Calculations on the reaction Y* + 3 F* + Ga(NMe2)3(g) → Y vacancy + YF2(NMe2)(g) + GaF(NMe2)2(g) at a top Y atom (originally bonded to 3 O and 3 F) on fluorinated bixbyite Y2O3(111) with 3.1 F/nm² (1.94 nm² cell) with rev-vdW-DF2//r²SCAN+rVV10 (remark: r2SCAN+rVV10 missed its lab check on which materials etch) yield a total reaction energy per atom removed of 8.51 eV.

Calculations on the Va_Zr defect in zircon-type ZrSiO4 (net spin 1 μB at charge -3 and 0 μB at charge -4) with DD-r²SCAN (remark: one charge is never the lowest (negative U); the carrier changes its orbital on the way; such barriers missed their lab check, and real ones can be far lower) yield a classical barrier to electron trapping by the defect in charge state -3, from configuration-coordinate curves of 2.06 eV, a non-radiative electron-capture barrier by Marcus theory, starting from charge state -3 of 2.17 eV and a Marcus barrier for valence-band hole capture by the -4 charge state of 0.21 eV.

Calculations on an O atom (bonded to 1 Ga and 2 Zn; to 1 Ga and 3 Zn without the defect; 3.26 Å from the defect) at an O vacancy holding two H (charge 0; as two H on metals; the missing O was bonded to 2 Ga and 1 Zn; nearest metals Ga at 1.8 Å, Zn at 2.0 Å, Ga at 2.8 Å, Zn at 3.2 Å and Zn at 3.3 Å) in amorphous Ga-Zn-O with Ga:Zn = 1:5 with r2SCAN (remark: not checked against measurements; a learned potential made the glass; includes a lasting rearrangement of the glass; with the core hole its sign may differ) yield an initial-state O 1s core-level shift (CLS) from the mean O binding energy in the defect-free film of -0.29 eV and an O 1s binding energy shift without final-state effects, relative to the same atom in the absence of the defect of 0.16 eV.

Calculations on a bilayer of GaSe-type Ga2SeTe (Se-Ga-Ga-Te from the bottom) on ZrSe2 in AbC AccA stacking (sites lettered from the bottom, anions in capitals, strained to a common lattice) with r²SCAN+rVV10 (remark: not checked against measurements) yield a vacuum-aligned VBM at Γ (upper-side vacuum) of -5.115 eV, a wavefunction weight on layer 1 from the bottom at the valence band edge Ev of 0.00 %, a wavefunction weight on layer 2 from the bottom at the valence band edge Ev of 100 %, a conduction band minimum at M relative to the top vacuum level of -4.742 eV, a contribution of layer 1 from the bottom to the conduction band minimum of 99 % and a contribution of layer 2 from the bottom to the conduction band minimum of 1 %.

With PBEsol on HSE06 geometries, we obtain for Sn on As's site in zinc-blende GaAs (F-43m) (charge 0, spin 1/2, about C1 symmetry, nucleus: Sn with 4 Ga at 2.54 to 2.65 Å, part of the defect and with the most spin) (remark: probably depends on the cell's size; sensitive to the k-mesh) a net unpaired spin inside the atomic Voronoi polyhedron of 0.133 electrons.

Calculations on reconstructed clean C54-TiSi2(001) after adsorption of 5.1 F per nm² (1.57 nm² cell) with RPBE//r²SCAN+rVV10 (remark: a rebuilt layer, which a real surface needn't reach) yield an electron work function of 5.82 eV and a modification-induced work function change, ΔΦ of 1.52 eV.

Calculations on a nearest-neighbor Cl_i–As_Si pair in Si (net spin 1 μB at charge +1 and 0 μB at charge 0, in a metastable form at charge +1) with HSE06 + one-dimensional multiphonon theory (remark: it has rearranged away from the named sites; one charge is never the lowest (negative U); such values missed their lab check badly, and real capture can be far faster) yield a direct nonradiative multiphonon hole capture cross section at T = 300 K, initial charge state 0 of 4.8e-15 cm², a direct nonradiative multiphonon hole capture cross section at T = 150 K, initial charge state 0 of 7e-15 cm², a direct nonradiative multiphonon hole capture cross section at T = 450 K, initial charge state 0 of 3.6e-15 cm², a nonradiative hole capture coefficient at 300 K, direct multiphonon emission, for a centre initially in charge state 0 of 7.5e-08 cm³/s and an Ea of the hole-capture cross-section σp(T) around 300 K (initial charge state q = 0) of -0.02 eV.

Calculations on the reaction Zr* + F* + H2(g) → ZrH* + HF(g) at the added Zr atom (originally bonded to 6 F) on β-ZrF4(100) with one added ZrF4 unit (1.54 nm² cell) with RPBE//r²SCAN+rVV10 (remark: not checked against measurements) yield a reaction energy of the ligand uptake step of 1.90 eV.

With DD-r²SCAN, we obtain for Mn on Hf's site in HfSiO4 (I41/amd) (net spin 4 μB at charge -1 and 5 μB at charge -2) (remark: such values missed their lab check) a spectral width of the emission at T = 0 K (e⁻ capture, initial q = -1) of 0.64 eV and a luminescence band width at 0 K for capture of a hole by the defect with charge -2 of 0.53 eV.

Calculations on a nearest-neighbor H_i–Ta_Hf pair in HfZrO4 (Pc, monoclinic) (polar orthorhombic phase, Hf and Zr in alternate (001) planes, charge -1, C1 symmetry, local vibrational mode: the 2nd highest of 3) with r2SCAN yield a harmonic frequency shift on replacing the defect's hydrogen with deuterium of -410.5 cm⁻¹ and a H/D wavenumber ratio in the harmonic approximation on deuteration of the defect of 1.395.

Calculations on the reaction Ir(acac)(CO)2* → Ir(acac)(CO)* + CO* on Ir(111) precovered with 3.7 NH per nm² (1.61 nm² cell, acac: acetylacetonate) with RPBE//rev-vdW-DF2 (remark: the layer has a lower arrangement that the search missed; the search may have missed a lower arrangement of the layer) yield an activation energy from the adsorbed reactant of 0.50 eV, a transition-state energy relative to the gas-phase reactant of 0.09 eV and a change in transition-state energy from the clean surface, with both energies relative to the gas of 0.26 eV.

Calculations on the Sr_Al defect in AlN (net spin 2 μB at charge +1 and 1 μB at charge 0) with HSE06 yield an offset ΔQ of the potential energy curve minima for charge states +1 and 0 of 1.95 amu^½ Å and a maximum ionic displacement between the +1 and 0 charge states of 0.16 Å.

With r²SCAN+rVV10 + transition-state theory with a kT/h prefactor, we obtain for the oxygen vacancy near the interface between nitrided SiO2 and the polar faces of 4H-SiC (2.1 Å into the amorphous SiO2 from interface 1, the Si face, (0001), of 4H-SiC against nitrided SiO2, total charge 0, reaction: Si-Si + H2O → Si-OH + H-Si) (remark: one path at one site in one model; not checked against measurements) a log10(kf/s⁻¹) with zero-point energy correction at 125 °C of 4.5, a log10(kf/s⁻¹) with zero-point energy correction at 400 °C of 8.1, a decadic logarithm of the ZPVE-corrected rate constant of the reverse reaction in s⁻¹ at 125 °C of -19.7 and a decadic logarithm of the ZPVE-corrected rate constant of the reverse reaction in s⁻¹ at 400 °C of -6.2.

With r²SCAN ΔSCF, we obtain for an In atom (with a share of the trapped electrons; neighbours O at 2.14, 2.20, 2.21, 2.24 and 2.65 Å; nearest metal In at 2.67 Å; 5.9 Å from the defect) at interstitial H (charge -1; as a hydroxyl; nearest metals Ga at 2.4 Å, Zn at 2.4 Å, In at 2.5 Å, In at 2.8 Å and Ga at 3.3 Å) in a-InGaZnO4 cooled at a rate of 3 × 10¹² K/s (remark: not checked against measurements; a learned potential made the glass; it may ionize in a larger cell; metals trap two of the electrons, and in HSE06 such forms are almost never as stable as charge +1; includes a lasting rearrangement of the glass; without the cell's charged background, about 0.2 eV higher per unit of positive charge) a ΔEB(In 3d) with respect to the pristine-film In average of -0.71 eV.

With r²SCAN+rVV10, we obtain for tetragonal (P42/nmc) Hf0.25Zr0.75O2 with Sr on 3.12% of the cation sites and compensating vacancies on 1.56% of the O sites (stress-free, one quasi-random Zr24Hf7SrO63 cell) a mean atomic charge of O from Bader analysis of -1.35 e.

Calculations on the loss of one H atom from adsorbed Rh(CH2CHCH2)(CO)2 to the Rh(111) surface, leaving Rh(CH2CHCH)(CO)2* and H*, at a CO precoverage of 7.9 per nm² (1.01 nm² cell) with r²SCAN+rVV10//rev-vdW-DF2 (remark: the same calculation in rev-vdW-DF2 missed its lab check on clean surfaces' barriers; the barrier may be too high, as the path starts above the reactants' lowest state; the layer rearranges into a higher form than its reference, and a lower one may exist; the slab's lower magnetic state isn't used) yield an activation energy from the adsorbed reactant of 1.14 eV, a transition-state energy relative to the gas-phase reactant of -1.69 eV and a change in transition-state energy from the clean surface, with both energies relative to the gas of 1.52 eV.

With r2SCAN, we obtain for a nearest-neighbor O_As–Be_Al pair in AlAs (in its lowest form at each charge) (remark: not checked against measurements) a relaxation volume ΔV_rel of the 0 charge state of -29.6 Å^3, a slope of the defect formation energy versus biaxial strain in the (001) plane (tensile positive) for charge state 0 of 147 meV/%, a strain derivative of the defect formation energy for uniaxial stress along [110] (tensile strain positive), charge state 0, minimum over defect orientations of 24 meV/% and a strain sensitivity of the defect formation energy under [110] uniaxial tensile stress, signed maximum over orientations (q = 0) of 121 meV/%.

With ωB97M-V//r²SCAN+rVV10, we obtain for the reaction AsH3(g) → AsH2* + H* (dissociative adsorption; AsH2 goes to the Al atom and H to the Sb atom) at two bonded surface atoms (bare Al and bare Sb) on clean (110) surface of AlSb (1.61 nm² cell) (remark: r2SCAN+rVV10 missed its lab check on barriers; a higher saddle may lie on the way) an energy barrier measured from the adsorbed state of 1.33 eV, a saddle-point energy relative to the separated reactants of 0.52 eV and a ΔE‡_rev of 0.89 eV.

Calculations on an In atom (neighbours O at 2.09, 2.12, 2.18 and 2.24 Å; H at 2.09 Å; nearest metal Zn at 3.11 Å; 2.09 Å from the defect) at an O vacancy with one H 2.0 Å away (charge 0; as H on metal; the missing O was bonded to 2 In and 2 Zn; the metals nearest to the vacant site are In at 2.1 Å, In at 2.2 Å, Zn at 2.2 Å, Zn at 2.4 Å and Zn at 3.4 Å) in amorphous In-Ga-Zn oxide (In:Ga:Zn = 2:1:1) with r2SCAN (remark: a learned potential made the glass; it may ionize in a larger cell; this form is never the stable one in HSE06) yield a site-projected s spin magnetisation (PAW sphere) of 0.020 electrons, a np↑ − np↓ within the atomic PAW sphere of 0.021 electrons and a d-orbital spin population in the atom's PAW sphere of 0.007 electrons.

Calculations on a Si dangling bond (backed by two N and one O) with As in place of the Si near the interface of Si4O5N2 on Si(001) (1.9 Å into the amorphous Si4O5N2 from interface 1) with TASK (remark: one site in one model; one charge is only metastable; the same calculation in HSE06 missed its lab check) yield an E(0/-1) − EV, with EV of Si of 1.96 eV.

Calculations on an additional nickel atom in the amorphous GeO2 matrix (charge +2, mean over cells' lowest sites) with r2SCAN (remark: a learned potential made the glass) yield a Bader partial charge of nickel of 1.35 e and a M_tot of 2 μB.

With LAK with a full core hole on r²SCAN geometries, we obtain for an O atom (of a hydroxyl; neighbours Zn at 2.03 Å (which has 4 O), In at 2.15 Å (6 O), In at 2.29 Å (6 O); H at 1.011 Å; 1.01 Å from the defect) at interstitial H (charge +1; as a hydroxyl; nearest metals In at 2.6 Å, Zn at 2.7 Å, In at 2.7 Å, Ga at 2.7 Å and In at 3.0 Å) in amorphous 2:1:2 indium-gallium-zinc oxide (1 eV broadening, energy scale calibrated to ZnO's measured peak) (remark: not checked against measurements; a learned potential made the glass) an oxygen K-edge photoabsorption cross section at peak 1 of 2 of 0.93 Mb and an O K-edge absorption cross section at the 2nd of 2 peaks of 1.65 Mb.

With r2SCAN, we obtain for a nearest-neighbor Ge_Ga–Fe_Ga pair in GaN (net spin 5 μB at charge +1 and 4 μB at charge 0) (remark: such values missed their lab check) a luminescence band width at 0 K for capture of a hole by the defect with charge 0 of 0.42 eV.

Calculations on the etch step (*Ge)SiH2(OH) → *GeH + SiH(OH)(g) (SiH(OH) leaving) on hydrogen-terminated germanium (111) with one Ge-H bond per top-layer atom (1.25 nm² cell) with HSE06-D3(BJ)//r²SCAN+rVV10 (remark: r2SCAN+rVV10 missed its lab check on desorption) yield a ΔE for the reaction giving separated products of 2.59 eV.

Calculations on gaseous TeMe(NHtBu) (name: (tert-butylamido)(methyl)tellurium) with G0W0@ωB97X-D3(BJ)//ωB97X-D3(BJ) yield a BE of occupied level 1 (levels counted from the highest, degeneracies grouped) of 7.7 eV.

Calculations on the aqueous conversion of [As(C3H2O4)(OH)2]⁻ (seesaw, singlet, ligand bound by 2 carboxyl O) to [AsO(C3H2O4)]⁻ (trigonal pyramidal, singlet, ligand bound by 2 carboxyl O) (balanced by liquid water; ligand, in any protonation state: malonate) with ωB97M-V/SMD//B3LYP-D4 with no outer waters (remark: not checked against measurements) yield a standard free energy change ΔG° at 25 °C of 12.7 kJ mol⁻¹.

With RPBE//r²SCAN+rVV10, we obtain for the removal of one surface atom as AgH(g) on H-adsorbed Ag(111) (θ = 6.9 H/nm², initially adsorbate-free surface) (0.86 nm² cell) (remark: not checked against measurements; an upper bound) a ΔE_removal at the most favorable site found, with any ligands drawn from the surface of 1.80 eV.

With DD-PBE0 on HSE06 geometries, we obtain for the Pd_Ti defect in rutile (TiO2) (charge +2, spin 1, about Cs symmetry, nucleus: O with 1 Pd at 1.95 Å and 2 Ti at 1.95 to 1.97 Å, 2.97 Å from the atom with the most spin, mean of 2 alike) (remark: a lower, rearranged state exists) an isotropic hyperfine parameter a for ¹⁷O of 0.57 MHz, an electron–nuclear dipolar coupling constant T for ¹⁷O (A∥ = A_iso + 2T) of 2.73 MHz, a quadrupolar coupling constant χ of oxygen-17 of -7.03 MHz and a net unpaired spin inside the atomic Voronoi polyhedron of 0.018 electrons.

Calculations on a shorted capacitor of polar (Pca21) Hf0.5Zr0.5O2 (001) between W(110) electrodes (8 cation planes thick, ordered alloy, bcc W strained to fit the film, single domain, polarization counted from cubic fluorite, with Ge in place of all the outermost cations at its top interface) with RPBE on r²SCAN+rVV10 geometries (remark: not checked against measurements; an interface reacted) yield an interface-averaged electron Schottky barrier in the up-polarized state minus that in the down-polarized state of -0.88 eV and an energy difference between polarization states (up minus down) of 0.05 J/m².

With r²SCAN+rVV10 on r²SCAN geometries, we obtain for decohesion at a (100) layer of iridium atoms substituting for copper in Cu (Fm-3m, cubic) (3.92 Ir per nm² or 1 per 4 primitive cells of the plane, neutral cell, cut between atomic planes 1.79 Å apart) (remark: not checked against measurements) a rigid ΔW_sep per Ir atom (doped minus pure crystal) of 0.66 eV, a maximum traction under rigid separation (estimated at the r2SCAN peak-traction opening) of 28.7 GPa and a relative change in cohesive strength vs. the pure crystal (estimated at the r2SCAN peak-stress separation) of 13.7 %.

Calculations on the bound H–vacancy pair, with the vacancy on the Nb site, in NbB2 (P6/mmm, hexagonal) (H next to 1 B) with r²SCAN+rVV10 on rescaled r²SCAN geometries (remark: not checked against measurements; the real crystal is probably full of vacancies, unlike this ideal one) yield an interstitial H–vacancy binding energy without zero-point correction (positive = attractive) of 1.09 eV and an Eb(H–vacancy) for interstitial H (positive = bound, incl. r²SCAN ZPE) of 1.13 eV.

With HSE06, we obtain for vanadium on the silicon site paired with phosphorus on the silicon site in 4H-SiC (4H polytype, charge 0, spin 1, on the quasi-cubic site of Si and the quasi-cubic site of Si, about C1 symmetry, nucleus: Si with 4 C at 1.84 to 1.90 Å, 3.09 Å from the atom with the most spin) (remark: the isotropic part lacks core polarization) a smallest-magnitude principal value of the ²⁹Si hyperfine tensor of -16.5 MHz, a median-magnitude eigenvalue of A(²⁹Si) of -16.7 MHz and a silicon-29 hyperfine interaction along the principal axis of strongest coupling of -19.2 MHz.